gaseous LaH(NMe2)2, name: bis(dimethylamido)hydridolanthanum / ωB97X-D3(BJ) / lanthanum–hydrogen distance (centre to ligand): 2.191 Å / lanthanum–nitrogen distance (centre to ligand): 2.275 Å / hydrogen–lanthanum–nitrogen angle: 119 degrees / ∠N–La–N: 121 degrees